Computed values

HSE predicts that AcF6Ga [R-3m, no. 166] has a calculated lowest direct band-gap energy E_dir of 8.557 eV and a hole effective mass mh* harmonically averaged over directions of 2.544 m0.
When ZrO2 (monoclinic, P21/c) is measured, the mean surface energy is 2.9 J/m² (surface enthalpy, hydrated surface, averaged over facets, calorimetry on nanoparticles). MACE-MPA-0 (machine-learned potential) gives the (110) surface of anatase-type ZrO2 [I41/amd] (4.2 Å film) a specific surface energy of 1.6 J m⁻².
r²SCAN+D3(BJ) predicts that a bromine atom occupying a sulfur lattice site in 3R β-CCuNS (1 of 8 replaced) has an energy of substitution of 3.4 eV.
HSE gives a (110)-oriented AlZn surface [P4/mmm, no. 123] (9.9 Å thick film) (remark: doubtful: it includes the strain energy of another functional's geometry) a specific surface energy of 1.0 J m⁻².
GGA-PBEsol gives neutral interstitial oxygen in CHf3N3Zr [Pm-3m, no. 221] (32-atom cell, chemical potentials of the pure elements) a ΔEf of 0.0 eV.
GGA-PBEsol predicts that the (100) surface of Y2Pd2Au [P4/mbm] (11.1 Å film) has a work function of 3.4 eV.
GGA-PBEsol predicts that a (001) film of DyTiGe (about 8 Å thick, with Lu for the outermost Dy) has an average nearest-neighbour interatomic distance of 2.802 Å, an out-of-plane distance between the outermost atoms of 4.898 Å and a distance from a substituted site to the nearest host atom in the film of 2.892 Å.
HSE06+D3(BJ) predicts that a sheet of ZrNbSe4 [P2/m] (1 layer) has a D(E) averaged from about 0.2 eV below to about 0.2 eV above EF of 0.351 states/eV per atom.
r²SCAN predicts that a neutral lanthanum-site vacancy (site 1 of 5) in BiLa14Mg [P4/mmm, no. 123] (32-atom simulation cell) has a D(E) averaged from about 0.4 eV below to about 0.4 eV above EF of 1.414 states/eV per atom.
OFR2 predicts that a neutral scandium-site vacancy (site 3 of 3) in GaRu4Sc5 [P4/mmm, no. 123] (40-atom simulation cell) has a D(E) averaged from about 0.4 eV below to about 0.4 eV above EF of 0.766 states/eV per atom.
r²SCAN+SOC gives a (101)-oriented CdZr surface [P4/nmm, no. 129] (8.7 Å thick film) a specific surface energy of 1.4 J m⁻².
r²SCAN gives a (100)-oriented Cr4Ru surface [I4/m, no. 87] (6.4 Å thick film) a specific surface energy of 3.2 J m⁻².